DFT results

Task: estimate the PBEsol result for Sr5Se4Te (I4/m).
Answer: elastic constant C13 13.63 GPa, elastic constant C33 100.6 GPa, elastic constant C44 19.62 GPa, Poisson's ratio (Hill average) 0.237, longitudinal speed of sound in a polycrystal 4.099 km/s and transverse speed of sound in a polycrystal 2.405 km/s

Task: estimate the vdW-DF-C09 result for Ba3Mg3Sb2AsH3 (R3).
Answer: elastic constant C13 22.13 GPa, elastic constant C33 36.72 GPa, elastic constant C44 33.72 GPa, Poisson's ratio (Hill average) 0.211, longitudinal speed of sound in a polycrystal 3.970 km/s and transverse speed of sound in a polycrystal 2.402 km/s

Q: What does PBEsol give for magnesium metaphosphate (P-31m, no. 162)?
A: The elastic constant C13 is 52.89 GPa, the elastic constant C33 is 230.4 GPa, the elastic constant C44 is 68.92 GPa, the Poisson's ratio (Hill average) is 0.235, the longitudinal speed of sound in a polycrystal is 9.207 km/s and the transverse speed of sound in a polycrystal is 5.422 km/s.

Q: What does PBEsol give for Ca4As2HI (R-3m, no. 166)?
A: The elastic constant C13 is 25.65 GPa, the elastic constant C33 is 29.06 GPa, the elastic constant C44 is 24.51 GPa, the Poisson's ratio (Hill average) is 0.274, the longitudinal speed of sound in a polycrystal is 3.921 km/s and the transverse speed of sound in a polycrystal is 2.189 km/s.

Task: estimate the LDA+U result for CaRe2O8 (P-3m1) (remark: doubtful: it relaxed to a cell whose proportions differ from the given one's by over 8%).
Answer: elastic constant C13 34.81 GPa, elastic constant C33 36.44 GPa, elastic constant C44 33.18 GPa and Poisson's ratio (Hill average) 0.293

Task: estimate the PBEsol result for lithium lutetium scandium sulfide (Li3Lu2ScS6) (P-31m, no. 162).
Answer: elastic constant C13 11.76 GPa, elastic constant C33 101.4 GPa, elastic constant C44 21.87 GPa, Poisson's ratio (Hill average) 0.229, longitudinal speed of sound in a polycrystal 4.660 km/s and transverse speed of sound in a polycrystal 2.764 km/s

Task: estimate the PBEsol result for BaFe2Si2N (I4/mmm, no. 139).
Answer: elastic constant C13 86.71 GPa, elastic constant C33 187.4 GPa, elastic constant C44 22.79 GPa, largest spin moment on one atom 1.356 μB, Poisson's ratio (Hill average) 0.363 and longitudinal speed of sound in a polycrystal 5.506 km/s

Task: estimate the PBEsol result for niobium gallium fluoride (NbGaF6) (P312, no. 149).
Answer: elastic constant C13 10.42 GPa, elastic constant C33 21.51 GPa, elastic constant C44 7.98 GPa, Poisson's ratio (Hill average) 0.373, longitudinal speed of sound in a polycrystal 2.047 km/s and transverse speed of sound in a polycrystal 0.920 km/s

Q: What does PBEsol give for intermetallic Eu3Bi2 (P-3m1, no. 164)?
A: The elastic constant C13 is 19.87 GPa, the elastic constant C33 is 50.49 GPa, the elastic constant C44 is 15.49 GPa, the largest spin moment on one atom is 6.995 μB, the Poisson's ratio (Hill average) is 0.308 and the longitudinal speed of sound in a polycrystal is 2.553 km/s.

Task: estimate the LDA result for calcium yttrium selenide (CaYSe2) (P4/mmm, no. 123).
Answer: elastic constant C13 18.39 GPa, elastic constant C33 189.2 GPa, elastic constant C44 30.20 GPa, Poisson's ratio (Hill average) 0.249, longitudinal speed of sound in a polycrystal 5.149 km/s and transverse speed of sound in a polycrystal 2.978 km/s

Task: estimate the PBEsol result for NaGaGeO4 (I-4, no. 82).
Answer: elastic constant C13 38.28 GPa, elastic constant C33 47.59 GPa, elastic constant C44 31.58 GPa, Poisson's ratio (Hill average) 0.291, longitudinal speed of sound in a polycrystal 4.514 km/s and transverse speed of sound in a polycrystal 2.449 km/s

Q: What does PBEsol give for intermetallic MgPdInSn (P3m1, no. 156)?
A: The elastic constant C13 is 42.99 GPa, the elastic constant C33 is 141.4 GPa, the elastic constant C44 is 32.63 GPa, the Drude plasma energy (mean over directions) is 5.709 eV, the Drude plasma energy (in the basal plane) is 6.016 eV and the Drude plasma energy (along c) is 5.040 eV.